| Compound | Case | Theory | Remark | -1/-2 CTL referenced to the VBM of amorphous InGaZnO4 [eV] |
|---|---|---|---|---|
| C_O substitutional defect near the amorphous SiO2–amorphous InGaZnO4 interface, model 2 | 4.0 angstroms inside the InGaZnO4 (amorphous) from interface 1 | HSE06 | one site in one model; a metastable level; the glass itself may hold the carrier; this method missed its lab check | 2.49 |